* CsCl-type CaTl (Pm-3m): r2SCAN meta-GGA unit-cell parameter a 3.857 angstrom; vs observed: a = 3.855 Å (CsCl type)
* polar o-Hf0.25Zr0.75O2 with 12.5% of the cations replaced by Y and 3.12% of the O sites left vacant as compensation, cell and ions relaxed to zero stress, single Zr21Hf7Y4O62 SQS cell: DFT (PBEsol) (remark: not checked against measurements; a more distorted form of the stress-free polar phase is lower) a lattice parameter 5.244 angstrom, unit-cell parameter b 5.096 angstrom, cell length c 5.117 angstrom
* polar o-HfO2 with 6.25% of the cations replaced by Gd and 1.56% of the O sites left vacant as compensation, cell and ions relaxed to zero stress, single Hf30Gd2O63 SQS cell: r²SCAN+rVV10 (remark: not checked against measurements) a lattice parameter 5.251 angstrom, unit-cell parameter b 5.036 angstrom, cell length c 5.076 angstrom
* ZnO with 33.3% cation-site Mg doping in the layered-hexagonal (h-BN-type) phase, layers held planar, cell and ions relaxed to zero stress, single Zn32Mg16O48 SQS cell: r2SCAN meta-GGA (remark: not checked against measurements) a lattice parameter 3.448 angstrom, cell length c 4.349 angstrom
* wurtzite Al0.67Sc0.33N with Mg on 8.33% of the cation sites and O on 8.33% of the anion sites, cell and ions relaxed to zero stress, single Al28Sc16Mg4N44O4 SQS cell: DFT (PBEsol) (remark: not checked against measurements) a lattice parameter 3.301 angstrom, cell length c 4.915 angstrom
* rutile TiO2 supercell (8 formula units) with 1 B and 1 Ta substituting for Ti atoms, most stable of the configurations tested, unstressed P1 structure, axes as in ideal rutile with a ≤ b: DFT-LDA (remark: not checked against measurements) unit cell parameter a 4.563 angstrom, b lattice parameter 4.660 angstrom, unit-cell dimension c 2.894 angstrom, Vf.u. 30.76 Å3, largest departure of a unit-cell angle from 90° 0.3 degrees
* wurtzite ZnO containing 16.7 at.% strontium relative to total cations, cell and ions relaxed to zero stress, single Zn40Sr8O48 SQS cell: DFT-LDA (remark: not checked against measurements) a lattice parameter 3.302 angstrom, cell length c 5.241 angstrom
* boron-doped wurtzite AlN, 25% of cation sites, column-ordered along the c direction, σ = 0, Al36B12N48 supercell: DFT (PBEsol) (remark: not checked against measurements) a lattice parameter 2.985 angstrom, cell length c 4.758 angstrom
* layered hexagonal (held flat) Al0.75Sc0.25N with La on 16.7% of the cation sites, clamped to the wurtzite phase's (0001) plane at -2% biaxial strain, one quasi-random Al28Sc12La8N48 cell: r2SCAN meta-GGA (remark: not checked against measurements) a lattice parameter 3.302 angstrom, cell length c 5.493 angstrom
* Al-substituted rutile TiO2 with interstitial hydrogen (8-f.u. supercell, 1 Al_Ti, 1 H_i), most stable configuration found, (101)-oriented film pseudomorphic on IrO2, P1 symmetry, axes of the ideal rutile cell: DFT (PBEsol) (remark: not checked against measurements; for one orientation of the dopants) unit cell parameter a 4.686 angstrom, b lattice parameter 4.413 angstrom, unit-cell dimension c 2.942 angstrom, Vf.u. 30.42 Å3, largest departure of a unit-cell angle from 90° 0.8 degrees
* AlN with 4.17% cation-site Yb doping in the layered-hexagonal (h-BN-type) phase, layers held planar, cell and ions relaxed to zero stress, single Al46Yb2N48 SQS cell: DFT-LDA (remark: not checked against measurements) a lattice parameter 3.302 angstrom, cell length c 4.143 angstrom
* (Mg, Zr) co-doped layered hexagonal AlN with 4.17% Mg and 4.17% Zr on the cation sites, layers held flat, cell and ions relaxed to zero stress, single Al44Mg2Zr2N48 SQS cell: DFT-LDA (remark: not checked against measurements) a lattice parameter 3.307 angstrom, cell length c 4.141 angstrom
* sudburyite (palladium antimonide): DFT (PBEsol) unit-cell parameter a 4.088 angstrom, cell length c 5.575 angstrom; vs observed: a = 4.078, c = 5.593 Å (NiAs type, 298 K)
* superlattice of alternating (110) layers of perovskite SrTiO3 and LaAlO3, 1 and 1 cation planes in turn, stress-free, space group Pmma, pseudocubic axes a ≤ b: DFT (PBEsol) (remark: not checked against measurements; its symmetry isn't settled) unit cell parameter a 3.832 angstrom, b lattice parameter 3.832 angstrom, unit-cell dimension c 3.843 angstrom, Vf.u. 56.44 Å3, average bond angle at the anions bridging octahedra 168.2 degrees
* layered hexagonal (held flat) GaN with Ca on 4.17% of the cation sites and Ta on 2.08% of the cation sites, stress-free, one quasi-random Ga45Ca2TaN48 cell: r²SCAN+rVV10 (remark: not checked against measurements) a lattice parameter 3.339 angstrom, cell length c 4.683 angstrom
* Ta (tantalum metal) (Im-3m): DFT (PBEsol) unit-cell parameter a 3.280 angstrom; vs observed: a = 3.32 Å (bcc)
* GaN with 25% cation-site La doping in the layered-hexagonal (h-BN-type) phase, layers held planar, cell and ions relaxed to zero stress, single Ga36La12N48 SQS cell: DFT (PBEsol) (remark: not checked against measurements) a lattice parameter 3.529 angstrom, cell length c 5.034 angstrom
* B3-type GaN with cation-site occupancies of 8.33% Mg and 4.17% Nb, cell and ions relaxed to zero stress, single Ga42Mg4Nb2N48 SQS cell: r²SCAN+rVV10 (remark: not checked against measurements) a lattice parameter 4.522 angstrom
* wurtzite AlN with Zn on 8.33% of the cation sites and Zr on 8.33% of the cation sites, (0001) film at +2% biaxial strain, one quasi-random Al40Zn4Zr4N48 cell: r2SCAN meta-GGA (remark: not checked against measurements) a lattice parameter 3.232 angstrom, cell length c 4.946 angstrom
* L12 Pt3Ag (Pm-3m): DFT (PBEsol) unit-cell parameter a 3.9399 angstrom; vs observed: a = 3.88 Å (γ, L1_2 (AuCu3 type), composition approximate)
* rutile cell of 8 TiO2 formula units with substitution of 1 Al for Ti and 1 F for O, lowest-energy configuration found, (001) film under +2% biaxial strain, space group Cm, ideal rutile axes with a ≤ b: DFT-LDA (remark: not checked against measurements) unit cell parameter a 4.628 angstrom, b lattice parameter 4.628 angstrom, unit-cell dimension c 2.880 angstrom, Vf.u. 30.84 Å3, largest departure of a unit-cell angle from 90° 0.8 degrees
* wurtzite AlN with Gd on 8.33% of the cation sites, (0001) film at +2% biaxial strain, one quasi-random Al44Gd4N48 cell: r²SCAN+rVV10 (remark: not checked against measurements) a lattice parameter 3.232 angstrom, cell length c 4.964 angstrom
* wurtzite GaN containing 25 at.% boron relative to total cations, cell and ions relaxed to zero stress, single Ga36B12N48 SQS cell: r²SCAN+rVV10 (remark: not checked against measurements) a lattice parameter 3.019 angstrom, cell length c 4.964 angstrom
* C14 ScRu2: DFT (PBEsol) unit-cell parameter a 5.0762 angstrom, cell length c 8.5155 angstrom; vs observed: a = 5.195, c = 8.525 Å (MgZn2 type (C14))